Formula & Space group & Case & Method & Remark & Result \\
\hline
amorphous InGaZnO$_{4}$ with a low mass density of 5.53 g cm⁻³ & - & In atom (with a share of the trapped electrons; neighbours O at 2.14, 2.21, 2.30 and 2.42 Å; nearest metal Zn at 2.61 Å; 4.13 Å from the defect) at an O vacancy holding one H (charge -1; as H on metal; the missing O was bonded to 1 Ga and 2 Zn; nearest metals Ga at 1.6 Å, Zn at 2.4 Å, Zn at 2.8 Å, Zn at 3.3 Å and Ga at 3.3 Å) & LAK on r²SCAN geometries & such values missed their lab check, which had only other elements; a learned potential made the glass; metals trap two of the electrons, and in HSE06 such forms are almost never as stable as charge +1 & quadrupole coupling constant C_Q of ¹¹⁵In -255 MHz; quadrupolar asymmetry parameter η$_{Q}$ 0.06 \\
molybdenum & Im-3m & vacancy-mediated Rh diffusion, on Mo's site, paired with a vacancy of Mo & r2SCAN meta-GGA & - & Q$_{Bader}$(Rh), lowest-energy state -0.93 e; Rh magnetic moment in the lowest-energy configuration 0.0 Bohr magnetons; ΔV$_{rel}$ (ground state) -8.1 Å³; shortest Rh-Mo distance in the lowest-energy state 2.74 angstrom \\
a-In–Ga–Zn–O with cation ratio In:Ga:Zn = 10:1:1 & - & In atom (with a share of the trapped electrons; neighbours O at 2.15, 2.23 and 2.29 Å; nearest metal Zn at 2.72 Å; 3.75 Å from the defect) at interstitial H (charge -1; as a hydroxyl; nearest metals Zn at 2.5 Å, In at 2.6 Å, In at 2.7 Å, In at 3.4 Å and In at 3.6 Å) & r²SCAN ΔSCF & not checked against measurements; a learned potential made the glass; it may ionize in a larger cell; metals trap two of the electrons, and in HSE06 such forms are almost never as stable as charge +1; includes a lasting rearrangement of the glass; without the cell's charged background, about 0.2 eV higher per unit of positive charge & XPS chemical shift ΔE$_{b}$ of the In 3d level relative to its mean in the defect-free film -0.48 eV \\
the gas-phase dissociative electron attachment e⁻ + ZrF2Cl2 → ZrFCl2 + F⁻ & - & - & ωB97M-V//ωB97X-D3(BJ) & not checked against measurements & 0 K thermochemical threshold energy 3.21 eV \\